Calculated properties

rhombohedral V6WO12 in R-3, (11-20) face, 8.9 Å thick film by r2SCAN meta-GGA -> mean distance to the nearest neighbour 1.906 Å, distance between the film's outermost nuclei 7.828 Å, shortest distance between two atoms 1.787 Å
hexagonal La2RuIr3 in P63/mmc, (10-10) face, 14.1 Å thick film by r2SCAN meta-GGA -> mean distance to the nearest neighbour 2.808 Å, distance between the film's outermost nuclei 12.82 Å, shortest distance between two atoms 2.616 Å
HfTiSi4 in F222, (110) surface, 4.2 Å film by DFT (PBEsol) -> mean distance to the nearest neighbour 2.455 Å, distance between the film's outermost nuclei 3.045 Å, shortest distance between two atoms 2.389 Å
Ti4NbCo5 in P4/mmm, (101) surface, 11.4 Å film by DFT (PBEsol) -> mean distance to the nearest neighbour 2.427 Å, distance between the film's outermost nuclei 10.68 Å, shortest distance between two atoms 2.330 Å
monoclinic SrCa4Au2 in P21/m, (001) face, 8.1 Å thick film by r2SCAN meta-GGA -> mean distance to the nearest neighbour 2.984 Å, distance between the film's outermost nuclei 7.438 Å, shortest distance between two atoms 2.898 Å
orthorhombic YAsSe in Pnma, (010) face, 7.7 Å thick film by DFT (PBEsol) -> mean distance to the nearest neighbour 2.685 Å, distance between the film's outermost nuclei 6.650 Å, shortest distance between two atoms 2.563 Å
orthorhombic InGa2P2Sb in Imm2, (010) face, 10.3 Å thick film by r2SCAN meta-GGA -> mean distance to the nearest neighbour 2.454 Å, distance between the film's outermost nuclei 9.136 Å, shortest distance between two atoms 2.338 Å
tetragonal TaNbSn in I4mm, (100) face, 3.5 Å thick film by r2SCAN meta-GGA -> mean distance to the nearest neighbour 2.663 Å, distance between the film's outermost nuclei 1.758 Å, shortest distance between two atoms 2.590 Å
tetragonal IrPtSn4 in P4/mmm, (101) face, 7.4 Å thick film by r2SCAN meta-GGA -> mean distance to the nearest neighbour 2.734 Å, distance between the film's outermost nuclei 5.502 Å, shortest distance between two atoms 2.702 Å
cubic Fr2PdBr6 in Fm-3m, (111) face, 12.4 Å thick film by HSE06 hybrid DFT -> mean distance to the nearest neighbour 2.786 Å, distance between the film's outermost nuclei 9.275 Å, shortest distance between two atoms 2.473 Å
tetragonal BaPt4Si4 in I4/m, (100) face, 12.7 Å thick film by r2SCAN meta-GGA -> mean distance to the nearest neighbour 2.472 Å, distance between the film's outermost nuclei 11.24 Å, shortest distance between two atoms 2.321 Å
tetragonal CsNa2CuS2 in I4/mmm, (100) face, 4.9 Å thick film by DFT (PBEsol) -> mean distance to the nearest neighbour 2.479 Å, distance between the film's outermost nuclei 2.570 Å, shortest distance between two atoms 2.098 Å
monoclinic Ca2ZnNAs in P21/m, (100) face, 19.0 Å thick film by r2SCAN meta-GGA -> mean distance to the nearest neighbour 2.224 Å, distance between the film's outermost nuclei 16.94 Å, shortest distance between two atoms 1.908 Å
WIr2Al in P4/mmm, (110) surface, 4.0 Å film by r2SCAN meta-GGA -> mean distance to the nearest neighbour 2.582 Å, distance between the film's outermost nuclei 2.265 Å, shortest distance between two atoms 2.581 Å
InBN2 in I-42d, (110) surface, 4.8 Å film by HSE06 hybrid DFT -> mean distance to the nearest neighbour 1.645 Å, distance between the film's outermost nuclei 3.701 Å, shortest distance between two atoms 1.457 Å
OsAl2 in I4/mmm, (100) surface, 9.5 Å film by r2SCAN meta-GGA -> mean distance to the nearest neighbour 2.553 Å, distance between the film's outermost nuclei 7.776 Å, shortest distance between two atoms 2.494 Å
hexagonal ZrCuSn in P63mc, (11-20) face, 8.8 Å thick film by r2SCAN meta-GGA -> mean distance to the nearest neighbour 2.651 Å, distance between the film's outermost nuclei 7.068 Å, shortest distance between two atoms 2.566 Å
HfAl, (110) slab, about 12 Å thick, with zirconium in place of the outermost hafnium by DFT (PBEsol) -> mean distance to the nearest neighbour 2.722 Å, height between the outermost atoms 10.90 Å, distance from a replaced site to the nearest atom of the rest of the film 2.809 Å
monoclinic TiTaO4 in P21/c, (001) face, 10.1 Å thick film by r2SCAN meta-GGA -> mean distance to the nearest neighbour 1.922 Å, distance between the film's outermost nuclei 9.413 Å, shortest distance between two atoms 1.863 Å
monoclinic PbBiO2F in P21/m, (010) face, 7.7 Å thick film by HSE06 hybrid DFT -> mean distance to the nearest neighbour 2.190 Å, distance between the film's outermost nuclei 6.014 Å, shortest distance between two atoms 2.101 Å
tetragonal TaCu5 in P4/mmm, (110) face, 3.8 Å thick film by r2SCAN meta-GGA -> mean distance to the nearest neighbour 2.443 Å, distance between the film's outermost nuclei 1.873 Å, shortest distance between two atoms 2.404 Å
orthorhombic LuAu3 in Pmmn, (100) face, 9.8 Å thick film by r2SCAN meta-GGA -> mean distance to the nearest neighbour 2.919 Å, distance between the film's outermost nuclei 7.612 Å, shortest distance between two atoms 2.901 Å
orthorhombic NiAuSn2 in Pmmn, (100) face, 3.8 Å thick film by r2SCAN meta-GGA -> mean distance to the nearest neighbour 2.581 Å, distance between the film's outermost nuclei 2.248 Å, shortest distance between two atoms 2.521 Å
Fe2NiAs in I4/mmm, (100) surface, 3.5 Å film by r2SCAN meta-GGA -> mean distance to the nearest neighbour 2.388 Å, distance between the film's outermost nuclei 2.533 Å, shortest distance between two atoms 2.353 Å
Sc5RhGa4 in P4/mmm, (110) surface, 9.3 Å film by r2SCAN meta-GGA -> mean distance to the nearest neighbour 2.820 Å, distance between the film's outermost nuclei 7.300 Å, shortest distance between two atoms 2.585 Å
tetragonal CaCoNiGe2 in I-4m2, (100) face, 4.0 Å thick film by r2SCAN meta-GGA -> mean distance to the nearest neighbour 2.432 Å, distance between the film's outermost nuclei 2.933 Å, shortest distance between two atoms 2.322 Å
FePdAl2 in P4/mmm, (110) surface, 8.3 Å film by DFT (PBEsol) -> mean distance to the nearest neighbour 2.490 Å, distance between the film's outermost nuclei 6.353 Å, shortest distance between two atoms 2.429 Å
Hf3IrAl3Si2 in P-62m, (10-10) surface, 11.3 Å film by r2SCAN meta-GGA -> mean distance to the nearest neighbour 2.584 Å, distance between the film's outermost nuclei 10.03 Å, shortest distance between two atoms 2.502 Å
D019 Fe3Ge in P63/mmc, (10-11) face, 15.1 Å thick film by DFT (PBEsol) -> mean distance to the nearest neighbour 2.442 Å, distance between the film's outermost nuclei 14.12 Å, shortest distance between two atoms 2.352 Å
Zn3In, (001) slab, about 8 Å thick, with aluminum in place of the outermost indium by DFT (PBEsol) -> mean distance to the nearest neighbour 2.563 Å, height between the outermost atoms 6.841 Å, distance from a replaced site to the nearest atom of the rest of the film 2.680 Å
monoclinic Ti3InN in C2/m, (100) face, 17.7 Å thick film by r2SCAN meta-GGA -> mean distance to the nearest neighbour 2.216 Å, distance between the film's outermost nuclei 15.86 Å, shortest distance between two atoms 1.987 Å
tetragonal CaIn2Ir4Ge4 in I-42m, (001) face, 13.1 Å thick film by r2SCAN meta-GGA -> mean distance to the nearest neighbour 2.506 Å, distance between the film's outermost nuclei 12.37 Å, shortest distance between two atoms 2.355 Å